{"compound": "amorphous In-Ga-O with In:Ga = 1:2", "system": "O atom (bonded to 2 In and 1 Ga; 3.20 Å from the defect) at interstitial H (charge -1; as H on metal; nearest metals Ga at 1.7 Å, In at 1.9 Å, In at 2.4 Å, Ga at 2.9 Å and Ga at 3.4 Å)", "method": "r²SCAN", "remark": "such values missed their lab check; a learned potential made the glass; usually not the lowest form at this charge", "C_Q (e²qQ/h) of ¹⁷O [MHz]": 3.97, "electric-field-gradient (EFG) asymmetry η": 0.57}
{"compound": "amorphous Ga-Zn oxide (Ga:Zn = 1:2)", "system": "O atom (bonded to 1 Ga and 3 Zn; 3.18 Å from the defect) at an O vacancy (charge 0; the missing O was bonded to 1 Ga and 2 Zn; nearest metals Ga at 1.5 Å, Zn at 1.5 Å, Zn at 2.1 Å, Ga at 3.2 Å and Zn at 3.4 Å)", "method": "LAK on r2SCAN geometries", "remark": "such values missed their lab check; a learned potential made the glass", "C_Q (e²qQ/h) of ¹⁷O [MHz]": -3.45}
{"compound": "non-crystalline In–Ga–Zn oxide with [In]:[Ga]:[Zn] = 4:2:3", "system": "O atom (of a hydroxyl; neighbours Zn at 1.99 Å (which has 4 O), In at 2.24 Å (4 O), In at 2.44 Å (6 O); H at 0.973 Å; 0.97 Å from the defect) at interstitial H (charge -1; as a hydroxyl; nearest metals Zn at 2.4 Å, In at 2.7 Å, In at 2.8 Å, In at 2.8 Å and Ga at 3.4 Å)", "method": "r²SCAN", "remark": "such values missed their lab check; a learned potential made the glass; it may ionize in a larger cell; metals trap two of the electrons, and in HSE06 such forms are almost never as stable as charge +1; includes a lasting rearrangement of the glass", "C_Q (e²qQ/h) of ¹⁷O [MHz]": -6.26, "electric-field-gradient (EFG) asymmetry η": 0.38}
{"compound": "non-crystalline In–Ga–Zn oxide with [In]:[Ga]:[Zn] = 5:1:6", "system": "O atom (bonded to 3 In and 1 Zn at 2.01 to 2.55 Å), defect-free, melt-quenched sample 6", "method": "HSE06 on r2SCAN geometries", "remark": "such values missed their lab check; a learned potential made the glass", "C_Q (e²qQ/h) of ¹⁷O [MHz]": 1.05}
{"compound": "non-crystalline In–Ga–Zn oxide with [In]:[Ga]:[Zn] = 3:2:1", "system": "O atom (bonded to 3 In and 1 Ga; 2.55 Å from the defect) at interstitial H (charge +1; as a hydroxyl; nearest metals Ga at 2.4 Å, Zn at 2.4 Å, Zn at 2.6 Å, In at 2.6 Å and In at 2.7 Å)", "method": "HSE06 on r2SCAN geometries", "remark": "such values missed their lab check; a learned potential made the glass; the sign means little, as η is near 1", "C_Q (e²qQ/h) of ¹⁷O [MHz]": 3.58}
{"compound": "amorphous In-Ga-Zn oxide (In:Ga:Zn = 10:1:1)", "system": "O atom (bonded to 3 In; to 3 In and 1 Zn without the defect; 2.74 Å from the defect) at an O vacancy holding one H (charge -1; as H on metal; the missing O was bonded to 3 In; nearest metals In at 1.8 Å, In at 2.2 Å, In at 2.2 Å, In at 2.9 Å and In at 3.6 Å)", "method": "LAK on r2SCAN geometries", "remark": "such values missed their lab check; a learned potential made the glass; it may ionize in a larger cell; metals trap two of the electrons, and in HSE06 such forms are almost never as stable as charge +1", "C_Q (e²qQ/h) of ¹⁷O [MHz]": 2.84}
{"compound": "amorphous In-Ga oxide (In:Ga = 1:1)", "system": "O atom (bonded to 1 In and 2 Ga at 1.89 to 2.11 Å), defect-free, quenched sample 8", "method": "HSE06 on r2SCAN geometries", "remark": "such values missed their lab check; a learned potential made the glass", "C_Q (e²qQ/h) of ¹⁷O [MHz]": -3.11}
{"compound": "amorphous In-Zn-O with In:Zn = 1:1", "system": "O atom (bonded to 1 In and 3 Zn; 3.61 Å from the defect) at interstitial H (charge -1; as a hydroxyl; nearest metals Zn at 2.5 Å, Zn at 2.6 Å, Zn at 2.7 Å, In at 2.9 Å and Zn at 3.2 Å)", "method": "r²SCAN", "remark": "such values missed their lab check; a learned potential made the glass; it may ionize in a larger cell; metals trap two of the electrons, and in HSE06 such forms are almost never as stable as charge +1", "C_Q (e²qQ/h) of ¹⁷O [MHz]": 3.36, "electric-field-gradient (EFG) asymmetry η": 0.76}